Calculated properties

rutile MnF2 in P42/mnm, No. 136, neutral H interstitial, 24-atom cell; r2SCAN+rVV10 (remark: doubtful); largest spin moment on one atom: 4.202 μB
HfZrSi2O8 in I-4m2, No. 119, neutral Li interstitial, 36-atom cell; DFT-PBEsol; largest spin moment on one atom: 0.297 μB
In2GaSbAs2 in P3m1, neutral Sb vacancy (next to 3 Ga and 1 In), 36-atom cell; DFT-PBE; largest spin moment on one atom: 0.072 μB
rock-salt MgS in Fm-3m, neutral Mg interstitial, 54-atom cell; PBE+D3; largest spin moment on one atom: 0.000 μB
Fe2PCl, sheet; DFT-PBEsol (remark: doubtful: differences from other cells or methods may come from unequal k-meshes, smearings or other settings); largest spin moment on one atom: 2.158 μB
ilmenite-type NiTiO3, (0001) surface, 9.0 Å film; DFT-PBE (remark: not the ground state); largest spin moment on one atom: 1.484 μB
CsMnCl3 in R3m, No. 160; PBEsol+U; largest spin moment on one atom: 4.423 μB
Fe6AlAsN2 in I-42m, No. 121; HSEsol; largest spin moment on one atom: 2.556 μB
Ga2AlN3 in P3m1, No. 156, neutral vacancy on the Ga sublattice (site 1 of 4), 48-atom cell; WC; largest spin moment on one atom: 0.250 μB
rutile-type VF2, (001) surface, 6.6 Å film; DFT-PBE; largest spin moment on one atom: 2.641 μB
CrMn2O6 in Cmce, No. 64, 2D slab, 2 layers; LDA+U; largest spin moment on one atom: 3.034 μB
InGa4AlSb6 in P3m1, No. 156, neutral vacancy on the Ga sublattice (site 1 of 4), 36-atom cell; DFT-PBE; largest spin moment on one atom: 0.069 μB
GeTi2VO8 in Cmm2, No. 35; DFT-PBEsol; largest spin moment on one atom: 0.857 μB
Ruddlesden-Popper Sr2MnO4, (001) surface, 6.3 Å film; DFT (r2SCAN) (remark: not the ground state); largest spin moment on one atom: 2.772 μB
wurtzite MgTe, substitutional In on the Mg site, 1 in 18; mBJ; largest spin moment on one atom: 0.259 μB
InFe3O4Cl4, 2D slab; DFT (r2SCAN) (remark: not the ground state); largest spin moment on one atom: 3.854 μB